Calculated properties

| crystal | system | functional | remark | result |
|---|---|---|---|---|
| amorphous InGaZnO4 | O atom (neighbours Ga at 1.91 Å (which has 5 O), In at 2.16 Å (5 O), In at 2.17 Å (5 O), In at 2.22 Å (6 O)), defect-free, quenched sample 4, 1 eV broadening, energy scale calibrated to ZnO's measured peak | LAK with a full core hole on r2SCAN geometries | such values missed their lab check; a learned potential made the glass | O K-edge XANES onset energy at σ = 0.25 Mb 532.21 eV; center of gravity of the O K-edge absorption from 528 to 548 eV 538.66 eV; energy of the 1st of 3 peaks in the oxygen K-edge X-ray absorption spectrum 534.1 eV; photon energy of O K-edge absorption peak 2 of 3 536.5 eV; O K-edge XAS peak energy E_peak (3rd of 3) 541.3 eV |
| amorphous oxide with a metal composition of In:Ga:Zn = 1:3:2 | O atom (neighbours Zn at 1.93 Å (which has 5 O), In at 2.10 Å (6 O), In at 2.12 Å (6 O)), defect-free, quenched sample 3, 1 eV broadening, energy scale calibrated to ZnO's measured peak | LAK with a full core hole on r2SCAN geometries | such values missed their lab check; a learned potential made the glass | O K-edge XANES onset energy at σ = 0.25 Mb 531.19 eV; center of gravity of the O K-edge absorption from 528 to 548 eV 538.16 eV; energy of the 1st of 4 peaks in the oxygen K-edge X-ray absorption spectrum 532.8 eV; photon energy of O K-edge absorption peak 2 of 4 536.9 eV; O K-edge XAS peak energy E_peak (3rd of 4) 539.8 eV; X-ray absorption peak energy Ep (O K edge, 4th of 4 peaks) 543.4 eV |
| amorphous In-Ga-Zn oxide (In:Ga:Zn = 3:1:2) | O atom (neighbours Zn at 1.97 Å (which has 3 O), Zn at 2.00 Å (4 O), Zn at 2.09 Å (4 O), In at 2.10 Å (5 O); 2.43 Å from the defect) at an O vacancy (charge 0; the missing O was bonded to 2 In and 2 Zn; nearest metals Zn at 1.7 Å, In at 2.0 Å, Zn at 2.3 Å, In at 2.5 Å and In at 3.2 Å), 1 eV broadening, energy scale calibrated to ZnO's measured peak | r2SCAN with a full core hole | such values missed their lab check; a learned potential made the glass; it may ionize in a larger cell | O K-edge XANES onset energy at σ = 0.25 Mb 531.44 eV; center of gravity of the O K-edge absorption from 528 to 548 eV 538.58 eV; energy of the 1st of 3 peaks in the oxygen K-edge X-ray absorption spectrum 533.9 eV; photon energy of O K-edge absorption peak 2 of 3 541.7 eV; O K-edge XAS peak energy E_peak (3rd of 3) 544.7 eV |
| amorphous In-Zn-O with In:Zn = 1:1 | O atom (neighbours In at 2.11 Å (which has 5 O), In at 2.13 Å (6 O), In at 2.22 Å (5 O)), defect-free, quenched sample 4, 1 eV broadening, energy scale calibrated to ZnO's measured peak | LAK with a full core hole on r2SCAN geometries | such values missed their lab check; a learned potential made the glass | O K-edge XANES onset energy at σ = 0.25 Mb 531.24 eV; center of gravity of the O K-edge absorption from 528 to 548 eV 538.04 eV; energy of the 1st of 4 peaks in the oxygen K-edge X-ray absorption spectrum 532.8 eV; photon energy of O K-edge absorption peak 2 of 4 535.0 eV; O K-edge XAS peak energy E_peak (3rd of 4) 540.8 eV; X-ray absorption peak energy Ep (O K edge, 4th of 4 peaks) 544.0 eV |